Computed values

| Formula | Symmetry | Functional | Mixing energy relative to GaAl5As6 and GaB5As6 in the Cm structure [meV atom⁻¹] |
|---|---|---|---|
| monoclinic Al4GaBAs6 | Cm | GGA-PBE | 70.78 |